Within PET-MAD-S 1.6 (machine-learned potential), CaPbCu$_{2}$As$_{2}$F$_{2}$ in Imma is found to have a polycrystalline transverse sound velocity of 1.706 km s⁻¹ and a θ$_{D}$^el of 220.1 K.
ordered BaSe$_{0.8}$Te$_{0.2}$ in Immm was studied in GGA-PBEsol, where its polycrystalline transverse sound velocity equals 2.046 km s⁻¹ and its θ$_{D}$^el equals 204.3 K.
Within SevenNet-0 (machine-learned potential), HfTi$_{3}$Mn$_{3}$Ir in Pmmm is found to have a polycrystalline transverse sound velocity of 2.289 km s⁻¹ and a θ$_{D}$^el of 317.0 K.
Hf$_{3}$Ti$_{9}$Ga$_{4}$N$_{2}$ in Fmmm was studied in PET-OMAD-S (machine-learned potential), where its polycrystalline transverse sound velocity equals 2.514 km s⁻¹ and its θ$_{D}$^el equals 338.1 K.
Within MACE-MPA-0 (machine-learned potential), Rb$_{5}$KAsBi in P3m1 is found to have a polycrystalline transverse sound velocity of 0.995 km s⁻¹ and a θ$_{D}$^el of 92.01 K.
InGa$_{4}$P$_{3}$NSb in Cm was studied in PET-OMat-S (machine-learned potential), where its polycrystalline transverse sound velocity equals 2.829 km s⁻¹ and its θ$_{D}$^el equals 339.1 K.
Mg8RhAu3 in C2/m was studied in PET-MAD-S 1.6 (machine-learned potential), where its polycrystalline transverse sound velocity equals 1.969 km s⁻¹ and its θ$_{D}$^el equals 251.0 K.
Within PET-OMat-S+D3(BJ) (machine-learned potential), K$_{2}$AlGaSe$_{4}$ in C2 is found to have a polycrystalline transverse sound velocity of 1.768 km s⁻¹ and a θ$_{D}$^el of 191.0 K.
BeZn3SeS3 in R3m was studied in r²SCAN, where its polycrystalline transverse sound velocity equals 3.089 km s⁻¹ and its θ$_{D}$^el equals 384.7 K.
Within PET-MAD-S 1.6 (machine-learned potential), La2Ir2RhHg in C2/m is found to have a polycrystalline transverse sound velocity of 1.689 km s⁻¹ and a θ$_{D}$^el of 208.2 K.
BaSrNiH$_{4}$ in Cmcm was studied in PET-OMat-S (machine-learned potential), where its polycrystalline transverse sound velocity equals 1.984 km s⁻¹ and its θ$_{D}$^el equals 260.1 K.
Sr$_{6}$SiGeO$_{2}$ in Pmn2$_{1}$ was studied in MACE-MPA-0 (machine-learned potential), where its polycrystalline transverse sound velocity equals 2.789 km s⁻¹ and its θ$_{D}$^el equals 311.3 K.
LaPrNi$_{4}$In$_{2}$ in C2/m was studied in MACE-MPA-0 (machine-learned potential), where its polycrystalline transverse sound velocity equals 1.929 km s⁻¹ and its θ$_{D}$^el equals 239.3 K.
MnFeAl in P4/nmm was studied in GGA-PBEsol, where its polycrystalline transverse sound velocity equals 4.094 km s⁻¹ and its θ$_{D}$^el equals 600.6 K.
HfNbTaTiC4 in P-1 was studied in MACE-MPA-0 (machine-learned potential), where its polycrystalline transverse sound velocity equals 4.558 km s⁻¹ and its θ$_{D}$^el equals 668.9 K.
Co$_{4}$CuGa$_{5}$ in P4/mmm was studied in GGA-PBEsol, where its polycrystalline transverse sound velocity equals 2.722 km s⁻¹ and its θ$_{D}$^el equals 399.5 K.